1. orthorhombic CaCu$_2$O$_3$ (space group No. 59): DFT (LDA) (remark: doubtful: the average over energy may be far from the value at the Fermi level itself, and can even change the other way) near-Fermi-level density of states (DOS, window half-width ≈ 0.4 eV) 0.294 states/eV per atom
2. rhombohedral AlCSiTa(11$\bar{2}$0) surface (space group No. 160), film 6.1 angstroms in thickness: DFT-r2SCAN vacuum work function 4.11 eV
3. SnSiO4 (space group C2221): DFT-PBEsol mean high-frequency relative permittivity 2.820, direction-averaged n(0) 1.679
4. triclinic ordered KLi$_4$Ta$_{0.5}$Nb$_{0.5}$O$_5$ (space group No. 1): DFT (LDA) calculated density 4.188 g/cm^3, mean NN distance 1.949 Å, a-axis lattice constant 5.684 Å, unit-cell parameter b 5.779 Å, length of lattice vector c 8.006 Å, avg. distance from Nb to its 5 NNs 1.949 Å
5. cubic Ag$_3$AsO$_4$ (space group No. 218), neutral oxygen self-interstitial, 32-atom host supercell, chemical potentials taken from the elemental phases: DFT-r2SCAN defect formation enthalpy ΔH$_f$ 1.64 eV
6. Ti3NbSi8 (space group Cm), Hf substituting for Ti (site 1 of 2), 1 in 6: SCAN (remark: doubtful: it includes the strain energy of another functional's geometry) ΔE$_{sub}$ 0.22 eV
7. orthorhombic CoCu$_2$Ni (space group No. 47): DFT-PBEsol bulk modulus 195 GPa
8. orthorhombic HfO$_4$Sn(100) surface (space group No. 65), film 10.1 angstroms in thickness: DFT-r2SCAN electron affinity (EA) 5.87 eV
9. CsCrAs2Te7 (space group C2): DFT-PBE calculated density 4.414 g/cm^3, mean NN distance 2.774 Å, a-axis lattice constant 10.59 Å, unit-cell parameter b 11.20 Å, length of lattice vector c 7.861 Å, lattice angle β of the conventional cell 97.58 deg
10. tetragonal O$_2$Ru(100) surface (space group No. 136), film 8.9 angstroms in thickness: DFT-PBEsol vacuum work function 5.65 eV; vs measured: O2Ru (tetragonal, P42/mnm): work function 5.2 eV
11. monoclinic O$_8$Si$_3$Zr (space group No. 10): DFT-PBEsol calculated density 4.653 g/cm^3, mean NN distance 1.819 Å, a-axis lattice constant 4.340 Å, unit-cell parameter b 2.815 Å, length of lattice vector c 8.865 Å, lattice angle β of the conventional cell 90.14 deg
12. cubic BiRuY(110) surface (space group No. 216), film 9.4 angstroms in thickness: DFT-PBE vacuum work function 3.55 eV